{"compound": "amorphous Si3N4 with 4.3 NH2 and 4.3 NH per nm²", "system": "(1,3-cyclohexadiene)(p-cymene)ruthenium adsorbed on a full inhibitor layer of acetylacetone (enol) (bound by Hacac + NH2* → C5H7O2* + NH3; 3.4 per nm²), less one molecule per cell,, 1.16 nm² cell", "method": "transition-state theory on r2SCAN+rVV10", "remark": "not checked against measurements; crowded by its periodic images; one patch of a glass that a learned potential made; the slab has a lower form; with estimated vibrations", "k_B T² d ln k_des/dT for molecular desorption at 250 °C [eV]": 0.76, "log₁₀ of the Arrhenius prefactor for desorption of the intact molecule, in s⁻¹, at 250 °C": 18.9, "log10(k_des/s⁻¹) for molecular desorption at 150 °C": 9.9, "log10(k_des/s⁻¹) for molecular desorption at 250 °C": 11.6, "log10(k_des/s⁻¹) for molecular desorption at 350 °C": 12.8}
{"compound": "amorphous SiO2 with 4.1 OH per nm²", "system": "bis(ethylcyclopentadienyl)ruthenium adsorbed on a full inhibitor layer of (3-aminopropyl)triethoxysilane (bound by APTES + H* → SiC7H18NO2* + C2H6O; 1.4 per nm²), 1.45 nm² cell", "method": "transition-state theory on ωB97M-V//r2SCAN+rVV10", "remark": "not checked against measurements; one patch of a glass that a learned potential made; the slab has a lower form; with estimated vibrations", "k_B T² d ln k_des/dT for molecular desorption at 250 °C [eV]": 0.87, "log10(k_des/s⁻¹) for molecular desorption at 150 °C": 7.8, "log10(k_des/s⁻¹) for molecular desorption at 250 °C": 9.8, "log10(k_des/s⁻¹) for molecular desorption at 350 °C": 11.2}